When interstitial H in amorphous In-Zn oxide (In:Zn = 1:5) (150-atom sample no. 3, Fermi level at the conduction band minimum, against ½H2) is calculated with r2SCAN (remark: a learned potential made the glass; not checked against measurements; the trap may ionise in a larger cell; includes a lasting rearrangement of the glass), the formation energy at the most stable site (charge -1, as a hydroxyl beside two trapped electrons) is 0.07 eV.

When the reaction WF6 → WF5* + F* on non-crystalline Al2O3 with 7.2 surface OH groups per square nanometer (surface cell area 1.11 nm²) is calculated with r2SCAN+rVV10 (remark: one patch of a glass that a learned potential made; other bonds change too; the slab has a lower form), the length of the new W-O bond in the product is 1.76 Å and the length of the new F-Al bond in the product is 1.85 Å.

We ran RPBE//r2SCAN+rVV10 on the reaction SiMe(NMe2)3 → C7H20N3Si* + H* (by C-H scission; SiMe(NMe2)3 = tris(dimethylamino)(methyl)silane) on bare W(110) (1.13 nm² cell) (remark: r2SCAN+rVV10 missed its lab check on barriers; a lower path may exist) and found that its activation barrier (from the adsorbed state) is 0.14 eV and its transition-state energy (relative to the separated reactants) is 1.27 eV.

When dissociative ionization of gaseous RuI(CO)3 to RuI(CO)2⁺ + CO + 2e⁻ by electron impact is calculated with B2GP-PLYP-D3(BJ)//ωB97X-D3(BJ) (remark: not checked against measurements), the thermochemical threshold energy at 0 K is 9.72 eV.

We ran PBEsol on HSE06 geometries on a Si vacancy defect (Vac_Si) in 4H-SiC (4H polytype, charge -1, spin 3/2, on the hexagonal site of Si, about C3v symmetry, nucleus: Si with 4 C at 1.88 to 1.89 Å, 4.74 Å from the atom with the most spin, mean of 3 alike) and found that its net spin on the atom (in its Voronoi cell) is -0.001 electrons.

When the band of the symmetric Ru-N stretch of NH2 bonded to two Ru (mixed with the skeletal bend at Ru bonded to N and 9 Ru; one mode per cell) at the reacting site after the step NH3 → NH2* + H* (NH3 dissociates at a bond to H) on bare Ru(0001) surface (1.0 nm² surface cell) is calculated with r2SCAN+rVV10 (remark: such values missed their lab check in r2SCAN+rVV10; the product may have lower forms), the harmonic wavenumber is 517 cm-1 and the harmonic wavenumber with D in place of H is 491 cm-1.

We ran r2SCAN+rVV10 on a pristine freestanding hexagonal SiO2 bilayer with one NO molecule on it (in its physisorption well on the way out) and found that its largest displacement of an atom of the sheet is 0.06 Å and its net spin moment is 1 μB.

When the reaction SiClN(CH3)2* → N(CH3)2* + SiCl* on Si/Ti-terminated C54-TiSi2(131) (axes a < b < c) is calculated with harmonic transition-state theory on rev-vdW-DF2 (remark: this method missed its lab check on barriers; only an estimate, as no saddle converged; a reactant or product has no intact minimum), the log10 of the backward rate constant in s⁻¹ (300 °C, per site at unit coverages) is 10.2.